With MACE-MPA-0+D3(BJ) (machine-learned potential), we obtain for monoclinic SnSiO4 (space group C2) (+2.4% biaxial strain in the (010) plane, other dimensions held) a strain energy per atom of 5.348 meV/atom and a mean in-plane stress (negative in compression) of 2.026 GPa.

Calculations on La3Sc2N5 (space group C2/m) (+1% biaxial strain in the (001) plane) with MACE-MPA-0+D3(BJ) (machine-learned potential) yield a strain energy per atom of 2.519 meV/atom and a mean in-plane stress (negative in compression) of 2.591 GPa.

With SevenNet-0+D3(BJ) (machine-learned potential), we obtain for tetragonal Ba2ZrTiO6 (space group P4/mmm) (+3% biaxial strain in the (110) plane) a strain energy per atom of 23.85 meV/atom and a mean in-plane stress (negative in compression) of 8.603 GPa.

With EAM (force field), we obtain for tetragonal Pt2CuAl (space group P4/mmm) (+1.5% uniaxial strain along [110]) (remark: doubtful: it relaxed to a cell whose proportions differ from the given one's by over 8%) a strain energy per atom of 1.684 meV/atom and a uniaxial stress (tension positive) of 2.537 GPa.

With PBEsol, we obtain for orthorhombic GeSi7 (space group Amm2) (+0.5% uniaxial strain along [001]) a strain energy per atom of 0.184 meV/atom and a uniaxial stress (tension positive) of 0.589 GPa.

Calculations on Ge9Si (space group R3m) (+3% biaxial strain in the (10-10) plane) with PET-MAD-S 1.6 (machine-learned potential) yield a strain energy per atom of 16.15 meV/atom and a mean in-plane stress (negative in compression) of 3.647 GPa.

Calculations on zinc-blende GaSb (space group F-43m) (+1% biaxial strain in the (001) plane) with PET-MAD-S 1.6+D3(BJ) (machine-learned potential) yield a strain energy per atom of 1.390 meV/atom and a mean in-plane stress (negative in compression) of 0.761 GPa.

With PBEsol, we obtain for rhombohedral GeSi5C2 (space group R3m) (+1% biaxial strain in the (0001) plane) (remark: doubtful) a strain energy per atom of 1.031 meV/atom.